DFT results

ordered ZrSe₀.₇₅S₀.₂₅ (Pm3̄m) was studied in GGA-PBE, where its bulk modulus B equals 114 GPa. Within GGA-PBEsol, Al4P2AsSb (Cm) is found to have a bulk modulus B of 73 GPa. cubic barium zirconium oxide (Pm3̄m) (started as Amm2) was studied in GGA-PBEsol, where its bulk modulus B equals 163 GPa. Within MACE-MPA-0 (machine-learned potential), ordered ScGa₀.₅Al₀.₅O₃ (Cm) is found to have a bulk modulus B of 123 GPa. Within SevenNet-l3i5 (machine-learned potential), Zr₂Si₂SO₇ (Cm) is found to have a bulk modulus B of 105 GPa. ordered Sn₀.₁₂₅Si₀.₈₇₅ (P4̄m2) was studied in GFN1-xTB (tight binding), where its bulk modulus B equals 82 GPa. Experiment gives Ge (diamond, Fd-3m) a bulk modulus of 75 GPa (single crystal, adiabatic). simple cubic germanium (Pm3̄m) was studied in GGA-PBE, where its bulk modulus B equals 65 GPa. ordered GaTe₀.₅Se₀.₅ (P6̄m2) was studied in PBEsol+D3(BJ), where its bulk modulus B equals 37 GPa. Within PBE+D3(BJ), ordered InSe₀.₅S₀.₅ (P3̄m1) is found to have a bulk modulus B of 28 GPa. ordered Zr₀.₅Ti₀.₅PdSn (P4̄m2) was studied in PET-MAD-S 1.6 (machine-learned potential), where its bulk modulus B equals 119 GPa. CdHfO₃ (cadmium hafnate) (R3c) was studied in r²SCAN, where its bulk modulus B equals 187 GPa. YScAlN₃ (P2₁) was studied in SevenNet-l3i5 (machine-learned potential), where its bulk modulus B equals 129 GPa.